Simulation summary

compound	space group	theory	result
Ag2HgSCl2	Cmc2_1	r2SCAN+rVV10	convex hull distance ΔE_hull 31 meV/atom; atomisation energy per atom 2.65 eV/atom; D_calc 6.14 g/cc; formation energy per atom including spin-orbit coupling -0.517 eV/atom
C14H10Cl2N2	P2_1/c	r2SCAN+rVV10	modulus of the chlorine nuclear quadrupole coupling e²Qq/h 68.5 MHz; highest Cl NQR frequency 34.4 MHz
Ba2Co(OH)6	P2_1/c	HSE06 hybrid DFT	calculated energy gap 4.76 eV
monetite (dibasic calcium phosphate)	P1	r2SCAN shifted to the HSE06 gap	direct absorption edge (α = 1 μm⁻¹) 8.20 eV; calculated onset energy in excess of the band gap Eg 0.82 eV; direct absorption edge (α = 10 μm⁻¹) 8.88 eV; direct absorption coefficient at 589 nm 0.00 per μm; maximum theoretical PV efficiency for a 0.5-micrometer-thick absorber (direct absorption only) 0.0 %